low-cristobalite SiO2(101) (single-silanol coverage: 4.9 nm⁻²), band of the O-H stretch of hydrogen-bonded OH bonded to Si (mixed with the O-H stretch of hydrogen-bonded OH bonded to Ge; the lower in wavenumber of 2 such; one mode per cell) at the reacting site before the step Ge-O-H* + Hf(NMe2)4 → Ge-O-Hf(NMe2)3* + HNMe2 (earlier: GeCl4 binds at O-H and loses Cl as HCl, then H2O replaces the grafted group's Cl with OH, releasing HCl (three times)), 1.6 nm² surface cell by r2SCAN+rVV10 (remark: not checked against measurements) => integrated IR absorption intensity per cell, polarised along the surface normal 97 km/mol
a-Ga-Zn-O (cation ratio Ga:Zn = 5:1), O atom (bonded to 3 Ga; 2.60 Å from the defect) at interstitial H (charge -1; as a hydroxyl; nearest metals Ga at 2.4 Å, Ga at 2.5 Å, Ga at 2.8 Å, Ga at 3.0 Å and Ga at 3.2 Å) by r²SCAN (remark: not checked against measurements; a learned potential made the glass; metals trap two of the electrons; includes a lasting rearrangement of the glass; without the cell's charged background, about 0.2 eV higher per unit of positive charge; with the core hole its sign may differ) => initial-state chemical shift of the O 1s binding energy from its mean in the defect-free film -0.97 eV, initial-state ΔBE(O 1s) vs. the same atom without the defect -0.26 eV
aqueous hydrolysis of the silicon–nitrogen bond by H2O in silicon nitride modeled as the Si(NH2)2(OH)-NH2 cluster, 3 further explicit waters, in pure water, a second alternative to the lowest path found, associative path by r2SCAN-D4/SMD//B3LYP-D4 (remark: this method missed its lab check; ωB97M-V's Si-N barriers are far below those from measured etch rates) => free energy of activation ΔG_act (25 °C, max. rise from reactants or any prior minimum) 48.8 kJ/mol
W(CO)6 on fluorinated rutile TiO2(110) (5.2 terminal F and 5.2 bridging F per nm²), adsorbed as the whole molecule, 0.87 per square nanometre by HSE06-D3//r2SCAN+rVV10 (remark: not checked against measurements; the gap nearly closes, so it's sensitive to the cell and method; depends on the slab's thickness; the surface is metastable, as it has a lower form) => energy of adsorption, negative when adsorption is favorable -0.61 eV
O diffusion in bulk fcc Ir by GGA-PBEsol (remark: the same calculation in r2SCAN missed its lab check) => Q (formation + migration) 2.65 eV
hydroxylated monoclinic ZrO2(001), with 7.5 bridging OH per nm², O atom (in C9H21O3Ti; bonded to C and Ti, and to Zr of the surface) of the adsorbed product of the step O-H* + Ti(OiPr)4 → O-Ti(OiPr)3* + iPrOH, coverage 0.93 per nm² by r2SCAN on r2SCAN+rVV10 geometries (remark: the product may have lower forms) => Bader charge on O in the ground state -1.21 e, net Bader charge of the core-ionized oxygen atom, core-hole charge included -0.74 e, gain in QTAIM electron population of the adsorbate due to the core hole (exaggerates the charge transfer) 0.21
reaction 2 HfSi(s) + SiH2Cl2(g) → 3/2 HfSi2(s) + 1/2 HfCl4(g) + H2(g) by rev-vdW-DF2 (remark: this method missed its lab check, putting depositions too far uphill) => ZPE-uncorrected reaction energy (electronic energies only) -0.73 eV, free energy change of the reaction at 200 °C, 1 bar of each gas -1.00 eV, free energy change of the reaction at 300 °C, 1 bar of each gas -1.05 eV, free energy change of the reaction at 400 °C, 1 bar of each gas -1.10 eV
amorphous-phase InGaZnO4, In atom (neighbours O at 2.10, 2.11, 2.14, 2.19, 2.24 and 2.34 Å; nearest metal Ga at 2.94 Å; 8.13 Å from the defect) at an O vacancy holding one H (charge 0; as H on metal; the missing O was bonded to 2 Ga and 2 Zn; nearest metals Zn at 1.7 Å, Zn at 2.0 Å, Ga at 2.2 Å, Ga at 2.4 Å and Zn at 3.4 Å) by r²SCAN (remark: not checked against measurements; a learned potential made the glass; this method's Ga and In couplings were 30 to 70% too small in two measured radicals; the isotropic part lacks core polarization; this form is never the stable one in HSE06) => isotropic hyperfine parameter a for In-115 69.0 MHz, A_min(¹¹⁵In) (hyperfine principal value of smallest magnitude) 66.8 MHz, principal ¹¹⁵In hyperfine coupling constant of intermediate magnitude 66.9 MHz, ¹¹⁵In hyperfine interaction along the principal axis of strongest coupling 73.5 MHz
rutile SnO2 (space group No. 136), (N_O–Zn_Sn) defect complex, charge +2, spin 1/2, about C1 symmetry, nucleus: N with 2 O at 1.35 to 1.36 Å and 1 Zn at 2.17 Å, part of the defect and with the most spin by DD-PBE0 on HSE06 geometries => a_iso(¹⁴N) 38.2 MHz, ¹⁴N anisotropic hyperfine constant b (A∥ = a + 2b) 39.1 MHz, quadrupolar coupling constant C_Q for nitrogen-14 5.06 MHz, spin-up minus spin-down electron count in the atom's Voronoi cell 0.621 electrons
amorphous In-Ga-Zn-O (In:Ga:Zn = 1:1:2), Zn atom (bonded to 4 O; 2.96 Å from the defect) at interstitial H (charge +1; as a hydroxyl; nearest metals Zn at 2.4 Å, In at 2.6 Å, In at 2.7 Å, Zn at 2.9 Å and Zn at 3.0 Å) by LAK on r2SCAN geometries (remark: such values missed their lab check; a learned potential made the glass) => ⁶⁷Zn quadrupole coupling constant (C_Q) 41.3 MHz
AlN, (Ga_Al–v_Al) defect complex, charge -1, spin 1, about C1 symmetry, nucleus: Al with 4 N at 1.86 to 1.89 Å, 1.89 Å from the atom with the most spin by HSE (remark: the isotropic part lacks core polarization) => isotropic component of the aluminum-27 hyperfine interaction -12.7 MHz, b(²⁷Al) = (A_∥ − A_iso)/2 0.67 MHz
amorphous In-Ga oxide (In:Ga = 1:1), In atom (with a share of the trapped electrons; neighbours O at 2.13 and 2.21 Å; nearest metal Ga at 3.15 Å; 2.82 Å from the defect) at interstitial H (charge -1; as a hydroxyl; nearest metals Ga at 2.4 Å, In at 2.7 Å, In at 2.8 Å, Ga at 3.0 Å and Ga at 3.1 Å) by r²SCAN (remark: such values missed their lab check, which had only other elements; a learned potential made the glass; it may ionize in a larger cell; metals trap two of the electrons, and in HSE06 such forms are almost never as stable as charge +1) => indium-115 quadrupolar coupling C_Q 362 MHz, EFG asymmetry parameter η 0.63
cubic HfC (space group No. 225), diffusion of interstitial Sb by r²SCAN => Bader charge of Sb in the lowest-energy configuration -0.96 e, m_Sb, lowest-energy state 0 μB, relaxation volume in the lowest-energy state 33.0 Å^3, closest Sb-Hf contact in the lowest-energy structure 2.57 angstrom, closest Sb-C contact in the lowest-energy structure 2.71 angstrom
sandwich of non-crystalline Al2O3 between molybdenum (110) slabs enriched in oxygen by 6.2 atoms per nm², added B atom (bonded to 1 O at 1.37 Å and 4 Mo at 2.17 to 2.58 Å; 1.2 Å outside the electrode's outer plane) at interstitial B (1.2 Å outside the electrode's outer plane) in a stack by LAK ΔSCF on r2SCAN geometries (remark: atoms' shifts narrowly missed their lab check; one small model of the interface; the stack has a lower, rebuilt form; includes a wider rearrangement of the stack; atoms move off their sites; the oxide's binding energies are probably too high) => B 1s BE (vs. E_F, calibrated to one measured line) 188.45 eV
CH3CH2I(a) → C2H5(a) + I(a) on Ru(0001) precovered with 1.3 2,4-dimethylpentadienyl/nm², 1.59 nm² cell, dmpd: 2,4-dimethylpentadienyl by RPBE//rev-vdW-DF2 (remark: any barrier to entering the layer is left out; further bonds break past the saddle) => apparent activation barrier, referenced to the gas-phase reactant -0.01 eV
the gas-phase oxidative addition RuCl2(CO)2 + H2O → RuH(OH)Cl2(CO)2 by ωB97X-D3(BJ) => activation entropy at 298 K and 1 bar relative to the separated reactants on the singlet surface -151.8 J/(mol K), ZPE correction to the singlet barrier height measured from the isolated reactants -0.9 kJ/mol
GaP, Rh_Ga, total spin moment of 0 μB in the +2 charge state and 1 μB in the +1 charge state by r²SCAN (remark: one charge would lose its carrier to a band; this method missed its lab check) => (+2/+1) thermodynamic transition level above the valence band edge -0.01 eV, (+2/+1) thermodynamic transition level below the conduction band edge 1.86 eV
isolated W adatom on Mo(110) with 25% Cu in the top layer by r2SCAN+rVV10 (remark: the added element's arrangement is assumed) => nearest-neighbour distance to Mo at the preferred adsorption site 2.40 angstrom, vertical distance above the outermost atom of the clean surface, at the minimum-energy site 1.52 angstrom, Bader charge in the most favourable adsorption site -0.12 e, magnitude of the adatom's Hirshfeld magnetic moment (spin only) at the lowest-energy site 0.00 μB
TiCl(ad) → Ti(ad) + Cl(ad) on the Al-terminated Al3Ti(110) slab pre-dosed with 10.7 C per nm², supercell area of 1.4 nm² by RPBE//rev-vdW-DF2 (remark: the layer has a lower arrangement that the search missed; the surface itself rearranges; may include a further rebuilding of the surface) => TS energy shift, covered minus clean surface, gas-referenced -2.87 eV
third TS in the Zr-O bond-breaking reaction between HF2⁻(aq) and the ZrO2 model cluster Zr(OH)3-OZr(OH)3, no further explicit waters, etchant at 1 mol/L, a path on which the metal first binds the new group; at this point: H transfer by ωB97M-V/SMD//B3LYP-D4 => Wiberg index of the scissile Zr–O bond to the leaving group 0.32, IAO-derived charge of the zirconium center 1.80 e, IAO charge on the leaving O -0.87 e
clean β-Si3N4(0001) slab, N atom (bonded to H, C and Si, and to Si of the surface; donating an H bond to N; N-C 1.51 Å, N-Si 2.17 Å, N-surface Si 1.74 Å) of intact adsorbed SiH2(NHtBu)2, surface coverage 0.67 nm⁻² by r2SCAN+rVV10 (remark: the surface is metastable, as it has a lower form; partly dissociated, with a bond stretched by over 18%; at best metastable, as a reacted form is lower) => internuclear distance of the nitrogen-hydrogen bond 1.04 angstrom, hydrogen-bond distance from the donated H to the N acceptor 1.82 angstrom, height above the topmost non-hydrogen atom of the adsorbate-free surface 1.2 angstrom
Pca2_1 Hf0.5Zr0.5O2 (101) slab in vacuum (8 cation layers), P ∥ c, alt. Hf/Zr planes, O swapped for 2 Cl on both sides, 1× per side per 37 Å² by r2SCAN+rVV10 (remark: not checked against measurements) => total energy of the corresponding bulk phase relative to the bulk m-phase (P21/c) 38.7 meV per cation
Sc (single atom) / free-standing pristine 1L 1H-MoTe2 by r2SCAN+rVV10 (remark: this method missed its lab check; at its deepest site the atom has taken the place of one Mo, which it pushed off) => −ΔE_ads at the most stable site, relative to the free atom 3.66 eV, ΔE at the most stable site vs. bulk Sc 0.53 eV
amorphous In-Ga oxide (In:Ga = 1:5), O atom (neighbours Ga at 1.88 Å (which has 4 O), Ga at 1.89 Å (4 O), Ga at 1.98 Å (4 O); 2.21 Å from the defect) at an O vacancy (charge +2; the missing O was bonded to 1 In and 2 Ga; nearest metals Ga at 2.1 Å, Ga at 2.4 Å, In at 2.5 Å, Ga at 3.6 Å and Ga at 3.6 Å) by r2SCAN with half a core hole (remark: such values missed their lab check; a learned potential made the glass; includes a lasting rearrangement of the glass) => shift in the O K-edge absorption threshold with respect to the same atom without the defect 0.71 eV, centre-of-gravity shift of the O K-edge absorption spectrum with respect to the same atom in the defect-free cell -0.10 eV
m-HfO2, (Ba_Hf–v_O) defect complex, O site, CN = 3 (Hf), d_avg = 2.08 Å, M = 0 μB (q = -2), 1 μB (q = -3) by r²SCAN (remark: a lower electronic state was found; one charge would lose its carrier to a band; from an extrapolated curve; such values missed their lab check) => E_rel (q = -3, from the q = -2 geometry) 0.67 eV, Huang-Rhys parameter for charge state -3, from the relaxed geometry of charge state -2 17
Si DB with Si_2O backbonding near the HfSiO4/Si(001) interface, 0.7 Å into the Si from interface 1, the upper (001) face of Si against HfSiO4, total charge 0, reaction: Si-H → bare Si + H in a nearby bond by HISS + transition-state theory with a kT/h prefactor (remark: one path at one site in one model; the same calculation in HSE06 missed its lab check) => decadic logarithm of the forward rate constant in 1/s, corrected for zero-point energy, at 125 °C -26.2, decadic logarithm of the forward rate constant in 1/s, corrected for zero-point energy, at 400 °C -10.0, log10(k_rev/s⁻¹) with zero-point energy correction at 125 °C 1.8, log10(k_rev/s⁻¹) with zero-point energy correction at 400 °C 6.6
GaN, (Al_Ga–Zn_Ga) defect complex, charge 0, spin 1/2, about C1 symmetry, nucleus: Ga with 4 N at 1.93 to 1.96 Å, 1.95 Å from the atom with the most spin, the 3rd highest in isotropic coupling's size of 3 such by PBEsol on HSE06 geometries => ⁶⁹Ga quadrupolar coupling constant C_Q 10.3 MHz, spin-up minus spin-down electron count in the atom's Voronoi cell -0.001 electrons
pre-reaction complex of the gas-phase protolysis NbBr5 + (CH3)2NNH2 → Nb(CH3N(CH3)NH)Br4 + HBr, spin-zero state by ωB97X-D3(BJ) => Nb–Br separation for the bond that undergoes scission in the reaction 2.48 angstrom, Nb-Br Mayer bond order (bond broken by the reaction) 1.14, H–N separation for the bond that undergoes scission in the reaction 1.02 angstrom, H-N Mayer bond order (bond broken by the reaction) 0.94, distance between the Nb and N atoms that become bonded in the reaction 2.37 angstrom, Mayer bond order of the Nb–N bond formed in the reaction 0.42
B2H6 adsorbed on bare Cu2O(111), coverage 0.81 per nm², intact by r2SCAN+rVV10 (remark: at best metastable, as a reacted form is lower in r2SCAN+rVV10) => d_min(B_ads-Cu_surf) 2.18 angstrom, d_min(H_ads-Cu_surf) 1.60 angstrom, maximum change in B–H bond length upon adsorption 0.073 angstrom
a shorted capacitor of polar (Pca21) Hf0.5Zr0.5O2 (001) between Ti-ended TiN(111) electrodes, 8 cation planes thick, ordered alloy, rock-salt TiN strained to fit the film, abrupt single-domain model, polarization counted from cubic fluorite, with Ta in place of the metal of the electrode's first plane at its top interface by spin-polarized r2SCAN+rVV10 on geometries relaxed without spin (remark: not checked against measurements) => up-polarity energy with respect to down polarity -0.29 J m⁻²
clean (010)-oriented NiSi surface (Pnma convention, b shorter than a and c), W atom (in Cl4W; bonded to 4 Cl, and to Si and Ni of the surface) of reacted WCl5 (split into Cl4W (on Ni and Si) and Cl (on Si)), surface coverage 0.89 nm⁻² by RPBE ΔSCF on r2SCAN+rVV10 geometries (remark: its lab check passed, but had no case like this; the thin slab distorts; the surface is metastable, as it has a lower form; its calibration, in a metal, may not carry over; other products may be lower; about the mean of a spin-split line; less sure for a transition metal in a compound) => W 4f7/2 binding energy (referenced to the Fermi level, calibrated to one measured line) 31.88 eV
cubic La2O3 (space group No. 206), N_i by HSE => minimum N–O interatomic distance in charge state +3 1.26 angstrom, minimum N–O interatomic distance in charge state +2 1.34 angstrom, minimum N–O interatomic distance in charge state 0 1.35 angstrom, minimum N–O interatomic distance in charge state -1 1.46 angstrom, minimum N–La interatomic distance in charge state -3 2.31 angstrom